DFT results

Q: What does HSE06 give for verbeekite (PdSe2)?
A: The calculated electronic band gap is 0.70 eV.
In experiments on PdSe2 (orthorhombic, Pbca), the band gap is 0.4 eV (polycrystal, thermal gap, p-type).

Q: What does HSE06 give for orthorhombic Pb2Sb2O7 (#46) (temperature: 300)?
A: The maximum directional lattice thermal conductivity κ_lat at room temperature (BTE with HSE06 force constants) is 2.02 W/m-K, the mean phonon thermal conductivity κ_ph at room temperature for isotopically pure material (Boltzmann transport, HSE06) is 1.75 W/m-K, the HSE06-BTE ratio of four-phonon to total scattering for heat-conducting modes at room temperature is 17.3 %, the κ-weighted median phonon MFP (HSE06, BTE, 300 K) is 3.2 nm, the κ_L along a at room temperature (HSE06, BTE) is 2.02 W/m-K and the phononic thermal conductivity κ_ph parallel to the crystallographic b axis at room temperature from the BTE at the HSE06 level is 1.57 W/m-K.

Task: estimate the r²SCAN result for tetragonal Mg5SiSb (#123).
Answer: total magnetic moment per atom 0.00 μB/atom

Q: What does r²SCAN give for the beta-RuP4(111) surface (#2)?
A: The surface energy per unit area is 1.24 J/m2.

Q: What does r²SCAN give for the (10-10) surface of NaPd3Ge2 (P6/mmm)?
A: The surface energy per unit area is 1.04 J/m2.

Task: estimate the r2SCAN+rVV10, with independent particles result for trigonal Re2AgB3 (#164).
Answer: imaginary part of the film's refractive index at 193 nm 2.17, thin-film refractive index (n) at λ = 193 nm 1.98 and thickness giving an optical density (OD) of 3 at a wavelength of 193 nm 49 nm

Q: What does isotropic Eliashberg theory in r2SCAN give for Nb?
A: The isotropic Eliashberg T_c (r2SCAN, SOC-corrected where applicable) is 16.5 K.

Task: estimate the r²SCAN result for hexagonal ScNbC2 (#194).
Answer: total magnetic moment per atom 0.00 μB/atom

Q: What does r2SCAN's bands fitted to HSE06's (with spin-orbit coupling) give for ZnSiSb2 (I-42d) (temperature: 300, bands: hse06, carriers: electrons, doping: 19)?
A: The HSE06+SOC band gap of the bands used is 0.99 eV.

Q: What does r²SCAN give for TaVTc2 (Fm-3m)?
A: The principal plasma energy ratio ħω_p,mid/ħω_p,max is 1, the total solar absorptance of a smooth, flat surface is 37 %, the visible light transmittance of a film 10 nm thick is 14 %, the −ε_1/ε_2 at 633 nm is 0.00, the optical reflectance for 633 nm light is 59 % and the 633 nm reflectivity contrast between light polarizations is 0 points.

Task: estimate the isotropic Eliashberg theory in r2SCAN result for monoclinic HfTi3TaN5 (#8).
Answer: T_c (isotropic Migdal–Eliashberg) 13.8 K

Q: What does r²SCAN give for tetragonal SiB4As3 (#121)?
A: The total magnetic moment per atom is 0.00 μB/atom.